## amorphous InGaZnO$_4$ (a-InGaZnO$_4$), Zn atom (bonded to 4 O; 2.52 Å from the defect) at interstitial H (charge -1; as H on metal; nearest metals Zn at 1.6 Å, In at 2.0 Å, Zn at 2.5 Å, Zn at 2.5 Å and Ga at 3.0 Å)
r2SCAN results
remark: such values missed their lab check; a learned potential made the glass; usually not the lowest form at this charge
⁶⁷Zn quadrupolar coupling constant C_Q: -15.8 MHz
electric field gradient asymmetry parameter: 0.55

## amorphous SiO$_2$ surface bearing 4.1 OH groups per nm², reaction O-[C5H13O2Si]* + Hf(MeCp)2Me(OMe) → O-Hf(MeCp)2(OMe)* + [C5H13O2Si]Me (Hf(MeCp)2Me(OMe) = methoxo(methyl)bis(methylcyclopentadienyl)hafnium) at a full inhibitor layer of trimethoxy(propyl)silane (bound by Si(nPr)(OMe)3 + H* → SiC5H13O2* + CH4O; 2.8 per nm²), less one molecule per cell,, 1.45 nm² periodic slab, gas held at 10 Pa
transition-state theory on optB88-vdW//r²SCAN+rVV10 results
remark: not checked against measurements; a spectator ligand has slipped on or left its metal; an unconfirmed saddle; one patch of a glass that a learned potential made; the slab has a lower form; with estimated vibrations
log10(k/s⁻¹) from the adsorbed state at 250 °C: -11.0